{"compound": "CrMnB4", "space_group": "Immm", "method": "r2SCAN meta-GGA", "zz component of the Cr electric-field-gradient tensor in its principal axis system [×10²¹ V/m²]": 2.94, "ηQ(Cr)": 0.19, "modulus of the chromium nuclear quadrupole coupling e²Qq/h [MHz]": 10.7, "highest ν_NQR(Cr) [MHz]": 5.37, "zz component of the Mn electric-field-gradient tensor in its principal axis system [×10²¹ V/m²]": 2.95, "ηQ(Mn)": 0.87}
{"compound": "M'-thulium tantalate", "method": "r2SCAN meta-GGA", "zz component of the Ta electric-field-gradient tensor in its principal axis system [×10²¹ V/m²]": -30.6, "ηQ(Ta)": 0.18, "modulus of the tantalum nuclear quadrupole coupling e²Qq/h [MHz]": 2345, "highest ν_NQR(Ta) [MHz]": 501}
{"compound": "CaCl₈Na₂Ru", "space_group": "P2/m, No. 10", "method": "r²SCAN+rVV10", "zz component of the Na electric-field-gradient tensor in its principal axis system [×10²¹ V/m²]": 0.51, "ηQ(Na)": 0.53, "modulus of the sodium nuclear quadrupole coupling e²Qq/h [MHz]": 1.29, "highest ν_NQR(Na) [MHz]": 0.677, "zz component of the Ca electric-field-gradient tensor in its principal axis system [×10²¹ V/m²]": -4.54, "ηQ(Ca)": 0.76}
{"compound": "Bi₂CaMnO₆", "space_group": "R3, No. 146", "method": "r²SCAN+U", "zz component of the Ca electric-field-gradient tensor in its principal axis system [×10²¹ V/m²]": 1.81, "ηQ(Ca)": 0.00, "modulus of the calcium nuclear quadrupole coupling e²Qq/h [MHz]": 1.78, "highest ν_NQR(Ca) [MHz]": 0.382, "zz component of the Mn electric-field-gradient tensor in its principal axis system [×10²¹ V/m²]": 0.59, "ηQ(Mn)": 0.03}
{"compound": "Ba₃CuSn₃", "space_group": "C2/m, No. 12", "method": "r2SCAN meta-GGA", "zz component of the Cu electric-field-gradient tensor in its principal axis system [×10²¹ V/m²]": 6.56, "ηQ(Cu)": 0.11, "modulus of the copper nuclear quadrupole coupling e²Qq/h [MHz]": 34.9, "highest ν_NQR(Cu) [MHz]": 17.5}
{"compound": "(H₃O)CF₃SO₃", "space_group": "P2₁/c, No. 14", "method": "r²SCAN+rVV10", "zz component of the C electric-field-gradient tensor in its principal axis system [×10²¹ V/m²]": -3.38, "ηQ(C)": 0.01, "zz component of the S electric-field-gradient tensor in its principal axis system [×10²¹ V/m²]": -0.46, "ηQ(S)": 0.57, "modulus of the sulfur nuclear quadrupole coupling e²Qq/h [MHz]": 0.773, "highest ν_NQR(S) [MHz]": 0.407}
{"compound": "Ba4N2ICl", "space_group": "R-3m", "method": "r²SCAN+rVV10", "zz component of the N electric-field-gradient tensor in its principal axis system [×10²¹ V/m²]": 0.88, "ηQ(N)": 0.00, "modulus of the nitrogen nuclear quadrupole coupling e²Qq/h [MHz]": 0.434, "highest ν_NQR(N) [MHz]": 0.325, "zz component of the I electric-field-gradient tensor in its principal axis system [×10²¹ V/m²]": 14.7, "ηQ(I)": 0.00}
{"compound": "Ag₅F₄Se", "space_group": "I4/m, No. 87", "method": "r2SCAN meta-GGA", "zz component of the Se electric-field-gradient tensor in its principal axis system [×10²¹ V/m²]": -9.32, "ηQ(Se)": 0.00, "zz component of the F electric-field-gradient tensor in its principal axis system [×10²¹ V/m²]": 3.10, "ηQ(F)": 0.46}
{"compound": "AgAl₂Au₂", "space_group": "P4/mbm, No. 127", "method": "r2SCAN meta-GGA", "zz component of the Ag electric-field-gradient tensor in its principal axis system [×10²¹ V/m²]": 9.53, "ηQ(Ag)": 0.00, "zz component of the Al electric-field-gradient tensor in its principal axis system [×10²¹ V/m²]": 1.97, "ηQ(Al)": 0.63, "modulus of the aluminum nuclear quadrupole coupling e²Qq/h [MHz]": 6.98, "highest ν_NQR(Al) [MHz]": 1.96}
{"compound": "InO₆TeY", "space_group": "P312, No. 149", "method": "r2SCAN meta-GGA", "zz component of the Te electric-field-gradient tensor in its principal axis system [×10²¹ V/m²]": 1.97, "ηQ(Te)": 0.00, "zz component of the O electric-field-gradient tensor in its principal axis system [×10²¹ V/m²]": 10.4, "ηQ(O)": 0.75, "modulus of the oxygen nuclear quadrupole coupling e²Qq/h [MHz]": 6.45, "highest ν_NQR(O) [MHz]": 1.78}
{"compound": "Al₂CaGa₂Mg", "space_group": "P3̄m1, No. 164", "method": "r2SCAN meta-GGA", "zz component of the Ca electric-field-gradient tensor in its principal axis system [×10²¹ V/m²]": -0.54, "ηQ(Ca)": 0.00, "modulus of the calcium nuclear quadrupole coupling e²Qq/h [MHz]": 0.531, "highest ν_NQR(Ca) [MHz]": 0.114, "zz component of the Mg electric-field-gradient tensor in its principal axis system [×10²¹ V/m²]": -0.13, "ηQ(Mg)": 0.00}
{"compound": "BaCeCuS₃", "space_group": "Cmcm, No. 63", "method": "r²SCAN+rVV10", "zz component of the Ba electric-field-gradient tensor in its principal axis system [×10²¹ V/m²]": 3.30, "ηQ(Ba)": 0.26, "modulus of the barium nuclear quadrupole coupling e²Qq/h [MHz]": 18.8, "highest ν_NQR(Ba) [MHz]": 9.51, "zz component of the Cu electric-field-gradient tensor in its principal axis system [×10²¹ V/m²]": -1.87, "ηQ(Cu)": 0.19}